DFT results

B2 PdAl (Pm-3m), under +2.25% shear between [110] and [001] | HSEsol | lowest optical phonon at the zone centre (negative if imaginary) 223.8 cm⁻¹
Ga<sub>2</sub>Al<sub>2</sub>N<sub>3</sub>As (P3m1), under 20 GPa pressure | r2SCAN meta-GGA (remark: doubtful) | lowest optical phonon at the zone centre (negative if imaginary) 13.58 cm⁻¹
CoAl2 (Fm-3m) | optB88-vdW | lowest optical phonon at the zone centre (negative if imaginary) 267.0 cm⁻¹
InAl<sub>3</sub>PSb<sub>3</sub> (R3m), -2% uniaxial deformation along [11-20] | DFT (PBEsol) | lowest optical phonon at the zone centre (negative if imaginary) 37.87 cm⁻¹
Sr<sub>6</sub>Bi<sub>3</sub>IBr<sub>2</sub> (C2/m), (001) plane strained biaxially by +1.5% | r2SCAN meta-GGA | lowest optical phonon at the zone centre (negative if imaginary) 21.81 cm⁻¹
Cu3Au-type MnPt<sub>3</sub>, (110) plane strained biaxially by -1.6% | PET-OMat-S (machine-learned potential) | lowest optical phonon at the zone centre (negative if imaginary) 110.6 cm⁻¹
Sr2OI2 (Ibam), +2% biaxial strain in the (100) plane, other dimensions held | r2SCAN+D4 | lowest optical phonon at the zone centre (negative if imaginary) 39.32 cm⁻¹ | mean electronic relative permittivity 3.606 | long-wavelength refractive index (mean over directions) 1.899
TaCr<sub>2</sub>N (Cmmm) | r2SCAN meta-GGA | lowest optical phonon at the zone centre (negative if imaginary) 148.1 cm⁻¹
Hf2ZrNi (P4/mmm) | DFT (PBEsol) | lowest optical phonon at the zone centre (negative if imaginary) 82.11 cm⁻¹ | resistivity from phonons at 300 K (in the basal plane) 34.57 μΩ cm | resistivity from phonons at 300 K (along c) 34.58 μΩ cm | electrons' mean free path at 300 K 3.770 nm
WPdSi<sub>2</sub> (P4/mmm) | SG4 | lowest optical phonon at the zone centre (negative if imaginary) 66.28 cm⁻¹
Mg<sub>6</sub>SnPbNF (F-43m) | DFT-LDA | lowest optical phonon at the zone centre (negative if imaginary) 80.42 cm⁻¹
LiZnN (F-43m), -1% uniaxial strain along [111] | PET-OMat-S+D3(BJ) (machine-learned potential) | lowest optical phonon at the zone centre (negative if imaginary) 351.9 cm⁻¹ | mean lattice thermal conductivity at 300 K 17.64 W/(m K) | lattice thermal conductivity across the c axis at 300 K 17.46 W/(m K) | lattice thermal conductivity along the c axis at 300 K 17.99 W/(m K) | mean lattice thermal conductivity at 300 K with a single isotope of each element 21.40 W/(m K)
TlSe-type InGaTe<sub>2</sub> | DFT-LDA (remark: doubtful) | lowest optical phonon at the zone centre (negative if imaginary) -45.30 cm⁻¹
FrLi<sub>3</sub>S<sub>2</sub> (P-3m1) | DFT (PBEsol) | lowest optical phonon at the zone centre (negative if imaginary) -68.75 cm⁻¹ | mean electronic relative permittivity 3.079 | long-wavelength refractive index (mean over directions) 1.755 | birefringence (extraordinary less ordinary index) -0.065
HgZn4Te5 (R3m) | MACE-MPA-0 (machine-learned potential) | lowest optical phonon at the zone centre (negative if imaginary) 22.83 cm⁻¹
SnGe<sub>3</sub>S<sub>4</sub> (Pm), (001) plane strained biaxially by -1.2% | r2SCAN+rVV10 | lowest optical phonon at the zone centre (negative if imaginary) 43.41 cm⁻¹